Simulation summary

PET-OMAD-S (machine-learned potential) run on La-Cu-Ga compound LaCuGa2 (R-3m, no. 166) finished: formation energy from the elements = -0.50 eV/atom
vdW-DF3-opt1 run on Na2LiRhH6 (sodium lithium rhodium hydride) (Fm-3m, no. 225) finished: formation energy from the elements = -0.43 eV/atom